Simulation summary

Task: estimate the PBE+D3(BJ) result for CdSn₂ZnO₄ (P4mm, #99) (lattice fixed to that of MgSn₂ZnO₄).
Answer: directionally averaged hole effective mass (harmonic mean) 0.549 m_e